Simulation summary

B$_6$N$_5$Sb [R32]; GLLB-SC; CBM effective mass 0.90 m_0
ScBiAl$_2$O$_6$ [R3]; r2SCAN; CBM effective mass 0.61 m_0
Zn$_2$GeSiN$_4$ [Pc], ε$_{biax}$ = -1.5% in the (010) plane; PBEsol; CBM effective mass 0.27 m_0
ordered Mo$_{0.5}$W$_{0.5}$Te$_2$ [P$\bar{6}$m2]; LDA; CBM effective mass 0.45 m_0
As$_2$O$_3$ [Fdd2]; PBE+D4 (remark: doubtful); CBM effective mass 1.26 m_0
Si3Ge3N8 [Pm], +1.2% biaxial strain in the (001) plane; PBE; CBM effective mass 0.36 m_0
ordered Mg$_{0.5}$Zn$_{0.5}$O [P3m1], uniaxial strain ∥ [0001]: +1.6%; PBE+D3; CBM effective mass 0.26 m_0
Y$_3$CF$_5$ [P$\bar{6}$2m]; AM05; CBM effective mass 0.47 m_0
hexagonal BN, (0001) in-plane biaxial strain of +3%, no out-of-plane cell relaxation; rev-vdW-DF2; CBM effective mass 0.51 m_0
KMgYN2 [P-4m2], at 3 GPa; revPBE+SOC; CBM effective mass 0.34 m_0
La2ScAlO6 [R-3]; PBEsol (remark: doubtful); CBM effective mass 2.34 m_0
Ba2ZnMoO6 [Fm-3m]; r2SCAN; CBM effective mass 1.51 m_0
BiOBr [Pnma], ε$_{biax}$ = +0.75% in the (001) plane; r2SCAN; CBM effective mass 0.60 m_0
CdPbSTe [R3m]; r2SCAN; CBM effective mass 0.20 m_0
BiSb3S6, sheet; PBE; CBM effective mass 0.21 m_0
ordered Ga$_{0.5}$Al$_{0.5}$Sb [Cm], uniaxial strain ∥ [100]: +3.6%; PBEsol; CBM effective mass 0.03 m_0
Al$_2$TaNbN$_4$O$_2$ [P1], uniaxial strain ∥ [100]: -1.6%; PBE; CBM effective mass 3.65 m_0
InGaAlP$_3$ [P3m1]; WC; CBM effective mass 0.11 m_0
Ge$_2$N$_2$O [Cmc2$_1$], ε$_{biax}$ = +1% in the (001) plane; PBE; CBM effective mass 0.31 m_0
ordered Mo$_{0.25}$W$_{0.75}$S$_2$ [Imm2]; GFN1-xTB (tight binding); CBM effective mass 0.83 m_0
InGa2AlO6 [R3], -4.5% biaxial strain in the (0001) plane, other dimensions held; PBE+D3; CBM effective mass 0.30 m_0
TaVO5 [Pm]; PBEsol (remark: doubtful); CBM effective mass 1.14 m_0
AlCl3 [C2/m, No. 12], under biaxial strain of +2.4% in the (001) plane; LDA; CBM effective mass 0.48 m_0
Pb$_2$HfSnO$_6$ [Pmm2]; mBJ (remark: doubtful); CBM effective mass 0.47 m_0